rev-vdW-DF2 run on Si(110), with one H on each top Si atom, ordered monolayer of the alkene C12H7F17 (Si-H* + R-CH=CH2 → Si-CH2CH2R*, R = 1H,1H,2H,2H-perfluorodecyl) (remark: this kind of calculation missed its lab check) finished: surface coverage giving the lowest energy per molecule, out of 2.39 and 3.19 = 3.19 molecules/nm²
BEEF-vdW on rev-vdW-DF2 geometries run on pristine (0001) face of the α polymorph of Al2O3, ordered monolayer of the thiol C18H38S (R-SH → RS* + H*, R = octadecyl, H* on a surface anion) (remark: this kind of calculation missed its lab check) finished: optimal packing density among 2.56, 3.41 and 5.11 (lowest energy per molecule) = 3.41 molecules/nm²
optB88-vdW on rev-vdW-DF2 geometries run on bare Ti(0001), ordered monolayer of the amine C12H27N (R-NH2 → RNH2*, R = dodecyl) (remark: this kind of calculation missed its lab check; r2SCAN+rVV10's magnetism here may be an artefact; at one density or more, without spin, though the layer may be magnetic) finished: optimal packing density among 3.85, 4.49 and 5.39 (lowest energy per molecule) = 3.85 molecules/nm²
optB88-vdW on rev-vdW-DF2 geometries run on clean RuAl(110), ordered monolayer of the phosphonic acid C11H26NO3P (R-PO(OH)2 → RPO3H* + ½ H2, R = 11-aminoundecyl) (remark: this kind of calculation missed its lab check; r2SCAN+rVV10's magnetism here may be an artefact) finished: surface coverage giving the lowest energy per molecule, out of 3.19 and 3.99 = 3.19 molecules/nm²
BEEF-vdW on rev-vdW-DF2 geometries run on bare monoclinic ZrO2(-111), ordered monolayer of the carboxylic acid C7HF5O2 (R-COOH → RCOO* + H*, R = pentafluorophenyl, H* on a surface anion) (remark: this kind of calculation missed its lab check) finished: surface coverage giving the lowest energy per molecule, out of 2.25 and 3.38 = 2.25 molecules/nm²